Within HSE06, RhCo2Al3 in P4/mmm is found to have an electronic density of states near the Fermi level (within about 0.4 eV) of 0.241 states/eV per atom, an electron spin polarization in an energy window around EF of 15.58 % and a maximum spin magnetic moment on a single atom of 0.850 Bohr magnetons.
Within PBEsol, Nb2CN in Amm2 is found to have an electronic density of states near the Fermi level (within about 0.4 eV) of 0.390 states/eV per atom.
Within HSE06, RuPdSi in P4/nmm, no. 129 (remark: doubtful: it relaxed to a cell whose proportions differ from the given one's by over 8%) is found to have an electronic density of states near the Fermi level (within about 0.4 eV) of 0.466 states/eV per atom.
Hg4Cu4As3P in I4mm was studied in LDA, where its electronic density of states near the Fermi level (within about 0.4 eV) equals 0.337 states/eV per atom.
Ba3Hf3Sb2P4 in P-1 was studied in LDA, where its electronic density of states near the Fermi level (within about 0.4 eV) equals 0.257 states/eV per atom.
Within LDA, Zr7TiN4 in Imm2, no. 44 is found to have an electronic density of states near the Fermi level (within about 0.4 eV) of 0.546 states/eV per atom.
ZrCu2Ni2Ga in Imm2, no. 44 was studied in PBEsol, where its electronic density of states near the Fermi level (within about 0.4 eV) equals 0.582 states/eV per atom, its polycrystalline shear modulus in the Voigt-Reuss-Hill approximation equals 62.44 GPa, its Hill-averaged Young's modulus equals 167.0 GPa, its highest Γ-point phonon frequency of the simulation cell equals 374.8 cm⁻¹, its Poisson's ratio νH in the Hill approximation equals 0.337 and its polycrystalline longitudinal sound velocity equals 5.428 km/s.
Ca5NbO6 in C2/m, no. 12 (+1.2% uniaxial strain along [100]) was studied in optB86b-vdW, where its electronic density of states near the Fermi level (within about 0.4 eV) equals 0.485 states/eV per atom.